Computed values

With optB88-vdW//rev-vdW-DF2, we obtain for *CH2NH → *CH2 + *NH on the Al-terminated (100) facet of NiAl (remark: not checked against measurements) a reaction energy E_rxn, non-interacting separate adsorbates of -0.56 eV.
Calculations on a boron antisite on the nitrogen site paired with magnesium substituting for boron in hexagonal BN (at the measured lattice, charge 0, spin 1/2, about C1 symmetry, nucleus: B with 2 B at 1.60 to 1.61 Å, part of the defect and with the most spin) with r²SCAN on HSE06 geometries yield a nuclear quadrupole coupling constant of ¹¹B of -5.71 MHz and a Voronoi spin population of the atom of 0.541 electrons.
With r2SCAN, we obtain for interstitial-type Ga defect near the boundary of non-crystalline HfO2 on non-crystalline In3GaZn2O8 (0.0 Å into the amorphous In3GaZn2O8 from interface 2, bonded to 4 O at charge +3, bonded to 1 Ga + 3 O at charge +1) (remark: one site in one model; shallow levels aren't counted; includes a wider rearrangement of the stack) a thermodynamically stable charge state for all Fermi levels in the gap of amorphous In3GaZn2O8 of 3 e.
Calculations on a C atom (bonded to 3 H and N; C-N 1.44 Å) of intact adsorbed SiH(NMe2)3 on bare C54-phase TiSi2(001) (adsorption density 0.64 nm⁻²) with RPBE ΔSCF on r²SCAN+rVV10 geometries (remark: not checked against measurements; the thin slab distorts; the surface is metastable, as it has a lower form) yield a work-function-corrected C 1s BE shift (adsorbate-free surface Φ added) relative to C coordinated to 3 H and one N in tris(dimethylamino)silane (TDMAS) vapor of -1.11 eV.
Calculations on SiH3N(CH3)2* → SiH2N(CH3)2* + H* on F-precovered, Si-terminated NbSi2(10-12) (16.3 F/nm²) (slab cell with a surface area of 1.53 nm²) with harmonic transition-state theory on RPBE//rev-vdW-DF2 (remark: the layer has a lower arrangement that the search missed; the surface itself rearranges; the layer rearranges into a higher form than its reference, and a lower one may exist; may include a further rebuilding of the surface; may be too fast, as any rise to the separated fragments isn't counted) yield a base-10 logarithm of the reaction probability per incident gas molecule at 300 °C, if not blocked by the layer of -17.0.
With r²SCAN on HSE06 geometries, we obtain for a germanium-vacancy complex in C [Fd-3m] (charge -1, spin 1/2, about C2h symmetry, nucleus: C with 4 C at 1.54 to 1.56 Å, 2.46 Å from the atom with the most spin, mean of 4 alike) a Voronoi spin population of the atom of 0.013 electrons.
With RPBE on rescaled r²SCAN geometries, we obtain for the V_Ti–I complex in TiSi [Pnma] (remark: not checked against measurements; the lowest interstitial has a host atom off its site, which may take a high barrier to reach; in the undisturbed crystal it would dissolve less, bind to vacancies much more strongly and perhaps move faster; the small cell strains the interstitial, raising its energy) a log₁₀(N_vac/N_host) for a trapped I fraction of 0.5 at T = 100 °C of -68.4, a log₁₀(N_vac/N_host) for a trapped I fraction of 0.5 at T = 400 °C of -37.8 and a log₁₀(N_vac/N_host) for a trapped I fraction of 0.5 at T = 800 °C of -23.6.
Calculations on thermal ALD of Ru on Ru(10-11) using Ru(Me-amd)2(CO)2 followed by O3 and then H2 (doses: 10 Pa for 2 s then 100 Pa for 10 s then 100 Pa for 10 s, with 5 s purges, Me-amd: N,N'-dimethylacetamidinate) with a mean-field microkinetic model on r²SCAN+rVV10//rev-vdW-DF2 (worse than guessing on published processes) (remark: this model missed its lab check; the precursor already loosens a ligand as it lands; the model has no sink for the precursor's carbon, so any that stays limits growth; saturation is unsure, as dense layers rebuild the surface; no growth of Ru; that may be false, as this functional puts deposition too far uphill) yield a net growth per cycle (GPC) of Ru at 100 °C of 0.057 atoms/nm².
Calculations on Y-substituted Pbca ZrO2 (antipolar orthorhombic), Y/(all cations) = 12.5%, compensating O vacancy site fraction = 3.12% (polar-phase (111) in-plane lattice, ε_∥ = +2%, this phase in its lowest-energy epitaxial orientation, single quasirandom Zr28Y4O62 supercell) with r2SCAN (remark: not checked against measurements) yield a calculated VBM–CBM gap (counting any defect levels) of 4.20 eV.
With r2SCAN, we obtain for Si on Ga's site next to interstitial H in zinc-blende GaP [F-43m] (charge 0, C3v symmetry, local vibrational mode: the 2nd highest of 4, a bend or wag of H across its bond to Si, 2-fold degenerate) a Δω_harm (H→D at the defect) of -273.4 cm^-1 and a harmonic isotopic frequency ratio ω_H/ω_D (D substituted for the H atom of the defect) of 1.398.
With rev-vdW-DF2, we obtain for the transition state for diffusion of F into the Ru/Si-terminated CsCl-type RuSi(110) surface (7 F adatoms per cell (9.6 per nm²), the least tightly bound one between its lowest-energy adsorbed and absorbed (up to 2.15 Å deep) states, the rest staying on the surface) (remark: the saddle leads to a state with a displaced host atom) a F vibrational frequency (lower of two transverse modes, frozen lattice) of 295 cm^-1 and a ν_⊥(F) (higher of two modes perpendicular to the path, fixed host) of 557 cm^-1.
Calculations on a P vacancy near the interface between HfO2 and In-terminated InP(001) (interface 1, upper (001) surface of InP, cation-terminated, adjoining HfO2: site 8.0 Å within InP, bonded to 4 In) with HSE06 (remark: one site in one model; a metastable level; not converged with the cell's size; this method missed its lab check) yield a (+2/+1) charge transition level above the VBM of amorphous HfO2 of 1.80 eV, a (+2/+1) charge transition level below the CBM of amorphous HfO2 of 3.75 eV, a +1/0 trap level above the InP valence band edge of 1.18 eV, a thermodynamic transition level (+1/0), energy below the conduction band edge of InP of 0.15 eV, a (+1/0) charge transition level above the VBM of amorphous HfO2 of 2.97 eV and a (+1/0) charge transition level below the CBM of amorphous HfO2 of 2.58 eV.
Calculations on an O vacancy with added N near the interface of amorphous SiO2 on amorphous InGaZnO4 (model 2) (1.2 Å into the amorphous InGaZnO4 from interface 1) with TASK (remark: one site in one model; the glass itself may hold the carrier; the defect moves or rebonds away from this site; an unsure charge correction; its depth differs with its charge; the same calculation in HSE06 missed its lab check) yield a (+4/0) charge transition level above the VBM of amorphous InGaZnO4 of 0.94 eV.
With optB86b-vdW on r²SCAN geometries, we obtain for lanthanum substituting for niobium in NbAl3 [I4/mmm] (rich limits from the elemental reference phases or the onset of spontaneous vacancy formation, neglecting secondary compound phases) (remark: not checked against measurements) a heat of solution of bulk lanthanum at the Nb-rich limit of 2.68 eV and a heat of solution of bulk lanthanum at the Al-rich limit of 1.00 eV.
With HSE06, we obtain for substitutional Mg on an Hf site near the amorphous HfO2/amorphous InGaZn4O7 interface (within a-HfO2, 0.7 Å beyond interface 1, first shell of 5 O) (remark: one site in one model; this method missed its lab check) an isotropic 17O hyperfine parameter at the most spin-polarized atom in charge state -1 of -38.5 MHz.
Calculations on Al on the Mo site at the tetragonal MoSi2(110)/Ti(0001) coincidence interface (0.71 nm² of interface per solute atom, supercell with 4:9 surface cells, rotation angle 0.1°, in-plane strains in Ti of 2.8% and 2.5%) with PBEsol (remark: the same calculation in r2SCAN missed its lab check; an idealized interface, with no sites tried inside the Ti; the conductor would break within itself first) yield a free-surface minus interface segregation energy per solute atom (Rice-Wang, negative = embrittling), with the solute on the Ti fracture surface of 0.53 eV.
Calculations on polar Pca2₁ Hf0.5Zr0.5O2 containing Sr on 3.12% of cation sites together with compensating O-site vacancies on 1.56% of O sites (polar-phase (001) in-plane lattice, ε_∥ = -3%, this phase in its lowest-energy epitaxial orientation, single quasirandom Zr16Hf15SrO63 supercell) with PBEsol (remark: not checked against measurements) yield a smallest of the three pseudocubic lattice parameters of 4.889 Å, a length of the middle pseudocubic axis of 5.095 Å and a longest pseudocubic lattice constant of 5.312 Å.
With HSE06 on r²SCAN geometries, we obtain for interstitial H at the Si core of the 90° Shockley partial in SiC [F-43m] (Burgers vector 1/6⟨112⟩, line along ⟨110⟩, glide plane (111), core structure: glide set, with the double-period reconstruction, one defect per 12.3 Å of line) (remark: the same calculation in r2SCAN missed its lab check in Si) a defect–dislocation interaction energy at defect charge q = +1, with attraction counted as positive of 1.37 eV and a defect–dislocation interaction energy at defect charge q = -1, with attraction counted as positive of 0.75 eV.
Calculations on F on O's site next to Nb on Hf's site in monoclinic HfO2 [P21/c] (charge -1, spin 1/2, on the O site with 3 Hf at a mean 2.08 Å, about C1 symmetry, nucleus: Hf with 6 O at 2.04 to 2.20 Å and 1 F at 2.22 Å, 3.58 Å from the atom with the most spin) with PBEsol on HSE06 geometries (remark: hardly checked against measurements for such a metal; this charge is never the stable one; the isotropic part lacks core polarization) yield an isotropic component of the ¹⁷⁷Hf hyperfine tensor of 8.25 MHz and a ¹⁷⁷Hf anisotropic hyperfine parameter b (A∥ = a + 2b) of 0.29 MHz.
With PBEsol, we obtain for silver atoms randomly occupying aluminum lattice sites in CuAl2 [I4/mcm] (c = 2.9/100 per lattice site, or 4% relative to Al sites only) a crystal density of 4.75 g/cm^3 and a (V − V_perfect)/V_perfect at equal number of lattice sites (uncertainty ≥ 0.5 pp) of 0.1 %.
With transition-state theory on rev-vdW-DF2//r²SCAN+rVV10, we obtain for the etch step *TaOF + *F → TaOF2(g) (the Ta is an adatom, and takes F from the terrace) on Ta(110) with 7.3 F per nm² on its terrace (1.23 nm² cell) (remark: not checked against measurements; a higher saddle may lie on the way; its electronic state is in doubt; the products lie above the transition state) a log10[k(25 °C)/s⁻¹] for crossing the barrier of -0.8, a log10[k(250 °C)/s⁻¹] for crossing the barrier of 5.2 and a log10[k(600 °C)/s⁻¹] for crossing the barrier of 8.4.
With HSE06, we obtain for interstitial O near the interface of amorphous HfO2 on amorphous In2O3 (2.4 Å into the amorphous HfO2 from interface 1, bonded to 1 Hf + 2 O at charge +2, bonded to 2 Hf + 2 In at charge -2) (remark: one site in one model; a metastable level; the defect moves or rebonds away from this site; this method missed its lab check) a (-1/-2) charge transition level above the VBM of amorphous In2O3 of 0.99 eV, a (-1/-2) charge transition level below the CBM of amorphous In2O3 of 1.05 eV, a (-1/-2) charge transition level above the VBM of amorphous HfO2 of 1.29 eV and a (-1/-2) charge transition level below the CBM of amorphous HfO2 of 4.27 eV.
Calculations on the reaction Rh(CH2CHCHCH)(Cp)* → Rh(Cp)* + CH2CHCHCH* on Rh(100) with rev-vdW-DF2 (remark: the barrier may be too low, as DFT didn't follow the whole path) yield a Rh-C separation at the saddle point for the dissociating bond of 2.63 Å, a magnitude of the TS imaginary frequency with the slab atoms held fixed of 155 cm^-1, a net QTAIM charge on the adsorbate in the transition state of -0.34 e and a change in forward activation energy on including zero-point energy of 0.04 eV.
Calculations on the transition state of the gas-phase reaction Ru(C2H5)Cp(CO)2 + SiCl(OSiH3)3 → Ru(C2H5)Cl(CO)2 + Si(OSiH3)3(cyclo[CHCHCHCHCH]) (singlet path; second reactant: a molecular model of a chloride; surface modeled: silica) with ωB97X-D3(BJ) yield a length of the developing silicon–carbon bond of 1.95 Å and a MBO of the forming Si–C bond of 0.81.
With rev-vdW-DF2, we obtain for the reaction Mo(CH2CHCH2)Cp(CO)2* → Mo(cyclo[CCHCHCHCH])(CH2CHCH2)(CO)2* + H* on Mo(321) (remark: this method missed its lab check; an adsorbate's ring lies on the surface, and has nearly left its metal) an activation barrier relative to the adsorbed reactant of 0.93 eV.
With TASK on r²SCAN geometries, we obtain for bismuth-doped Si3Ge (P-4m2) containing 3.8×10²⁰ cm⁻³ of substitutional Bi_Si (1.04% of that sublattice) (ordered alloy, neutral dopants (periodic supercell), site neighbored by 2 Si and 2 Ge, pristine r2SCAN lattice, site symmetry mm2, spin-orbit coupling excluded) (remark: not checked against measurements; another form is close in energy, and other methods may prefer it) a valence-band shift ΔE_v relative to the undoped crystal, aligned at the host cores of -0.015 eV, a Bloch spectral weight of the VB edge of 99 %, a Bi share of the VB edge of 1.4 %, a host-core-aligned shift of the conduction band minimum (CBM) with doping of -0.038 eV, a remaining spectral weight at the bottom of the conduction band of 99 % and a bismuth character of the conduction band edge of 0.9 %.
With optB86b-vdW on r²SCAN geometries, we obtain for nickel diffusion via vacancies in VN [P-6m2] (substituting for N, as a complex with a vacant N site) (remark: not checked against measurements; a lower path may be missing; activation energies built on it missed their lab check) an in-plane migration barrier, (001) plane of 2.97 eV and an E_saddle,max (solute hops) − E_min (solute–vacancy pair) of 2.97 eV.
With optB88-vdW//rev-vdW-DF2, we obtain for the dissociation of Co(CO)3(NO)* into Co(CO)2(NO)* and CO* on the Si-terminated CoSi2(111) slab precovered by CH3 at 5.4 per nm² (slab cell with a surface area of 1.12 nm²) (remark: the same calculation in rev-vdW-DF2 missed its lab check on clean surfaces' barriers; the surface itself rearranges; it binds differently on the clean surface; the clean surface's value is doubtful) a transition-state energy relative to that on the clean surface, both referenced to the gas phase of -0.63 eV.
With HSE06, we obtain for silver substituting for silicon in zinc-blende Si0.5Ge0.5 (an ordered alloy, charge +1, spin 1, about Cs symmetry, nucleus: Ge with 3 Si at 2.37 to 2.40 Å and 1 Ag at 2.53 Å, 4.16 Å from the atom with the most spin, mean of 2 alike) (remark: the isotropic part lacks core polarization) a ⁷³Ge hyperfine principal value A_1 (ordered by increasing magnitude) of -10.9 MHz, a germanium-73 hyperfine tensor eigenvalue with the middle absolute value of -11.3 MHz and a germanium-73 hyperfine interaction along the principal axis of strongest coupling of -32.2 MHz.
With DD-r²SCAN, we obtain for chromium substituting for tin in rutile SnO2 (spin state with total moment 2 μB for defect charge 0 and 3 μB for defect charge -1) (remark: such barriers missed their lab check, and real ones can be far lower) a height of the crossing point above the initial-state minimum in the configuration coordinate diagram, electron capture at q = 0 of 0.42 eV, a non-radiative electron-capture barrier by Marcus theory, starting from charge state 0 of 0.45 eV and a Marcus activation energy for hole capture by the defect in charge state -1 of 0.24 eV.
With ωB97M-V/SMD//B3LYP-D4, we obtain for the first transition state in the aqueous oxidation of the Si-H bond of Si(GeH3)3-H (a cluster model of SiGe) by H2O2 with F⁻ (3 further explicit waters, etchant at 1 mol/L, its parts already together, multistep oxidation; at this point: Si-F forms) a Wiberg bond index of the Si–H bond to the leaving group of 0.93, an IAO-derived charge of the silicon center of 0.34 e, a leaving-hydrogen IAO charge of -0.13 e and a Wiberg bond index of the forming Si–F bond of 0.17.
Calculations on the reaction CBr4(g) → CBr3* + Br* (dissociative adsorption; CBr3 goes to the P atom and Br to the In atom) at two top atoms that face each other across a trough (bare In and bare P) on clean (110)-oriented InP surface (in-plane supercell area 1.47 nm²) with RPBE//r²SCAN+rVV10 (remark: r2SCAN+rVV10 missed its lab check on barriers; its electronic state is in doubt) yield a transition-state energy relative to the adsorbed state of 0.95 eV, a ΔE‡ measured from the infinitely separated reactants of 1.04 eV and a max(E_j − E_i) over all states i and later states j of the reaction path of 1.04 eV.